First-principles data

Si(100)-p(2×2) (clean, buckled dimers), surface Si atom (bonded to H and 3 Si; 0.3 Å below the adsorbate-free surface's top heavy atom) beside reacted HCl (split into Cl (on Si) and H (on Si)), coverage 0.85 per nm²
functional: r²SCAN ΔSCF on r²SCAN+rVV10 geometries
remark: other products may be lower
core-level Si 2p3/2 binding energy (from the vacuum level of the adsorbate-free surface, calibrated to one measured line): 104.58 eV
core-level Si 2p3/2 binding-energy shift (relative to the substrate's own line): 0.34 eV
initial-state part of the Si 2p3/2 shift (relative to the substrate's own line): 0.11 eV
final-state (screening) part of the Si 2p3/2 shift (relative to the substrate's own line): 0.23 eV

low-cristobalite SiO<sub>2</sub> (101) facet terminated by single silanols at 4.9/nm², Si atom (in C4H12NSi; bonded to 2 H and N, and to O of the surface) of the adsorbed product of the step O-H* + SiH2(NEt2)2 → O-SiH2(NEt2)* + HNEt2, coverage 0.61 per nm²
functional: PBEsol ΔSCF on r²SCAN+rVV10 geometries
remark: its lab check passed, but had no case like this; the product may have lower forms
core-level Si 2p3/2 binding energy (from the vacuum level of the adsorbate-free surface, calibrated to one measured line): 107.31 eV
core-level Si 2p3/2 binding-energy shift (relative to the substrate's own line): -1.09 eV

bare NiSi(010), in the setting Pnma, whose b is the shortest axis, surface Si atom (bonded to 4 Ni and Si, and to Cl of the adsorbate; 0.1 Å above the adsorbate-free surface's top heavy atom) beside adsorbed atomic Cl, coverage 0.89 per nm²
functional: r²SCAN ΔSCF on r²SCAN+rVV10 geometries
remark: its lab check passed, but had no case like this; the thin slab distorts; the surface is metastable, as it has a lower form
core-level Si 2p3/2 binding energy (from the Fermi level, calibrated to one measured line): 99.86 eV
core-level Si 2p3/2 binding-energy shift (relative to the substrate's own line): 0.29 eV
initial-state part of the Si 2p3/2 shift (relative to the substrate's own line): 0.20 eV
final-state (screening) part of the Si 2p3/2 shift (relative to the substrate's own line): 0.09 eV

NH<sub>2</sub>- and NH-covered beta-phase Si<sub>3</sub>N<sub>4</sub>(0001) (6.0 and 6.0 per nm², respectively), surface Si atom (bonded to 3 N, and to O of the adsorbate; 1.5 Å below the adsorbate-free surface's top heavy atom) beside reacted O3 (split into O2 (on Si) and H2NO (with NH2 from the slab, with no bond to the surface)), coverage 0.67 per nm²
functional: HSE06 ΔSCF on r²SCAN+rVV10 geometries
remark: its lab check passed, but had no case like this; other products may be lower
core-level Si 2p3/2 binding energy (from the vacuum level of the adsorbate-free surface, calibrated to one measured line): 105.09 eV
core-level Si 2p3/2 binding-energy shift (relative to the substrate's own line): 0.41 eV

clean CoSi<sub>2</sub>(111) with the surface stacking sequence Si/Co/Si, surface Si atom (bonded to 3 Co and 3 Si, and to O of the adsorbate; level with the adsorbate-free surface's top heavy atom) beside intact adsorbed Si(OEt)4, coverage 0.91 per nm²
functional: r²SCAN ΔSCF on r²SCAN+rVV10 geometries
remark: its lab check passed, but had no case like this
core-level Si 2p3/2 binding energy (from the Fermi level, calibrated to one measured line): 99.78 eV
core-level Si 2p3/2 binding-energy shift (relative to the substrate's own line): 0.39 eV
initial-state part of the Si 2p3/2 shift (relative to the substrate's own line): 0.36 eV
final-state (screening) part of the Si 2p3/2 shift (relative to the substrate's own line): 0.03 eV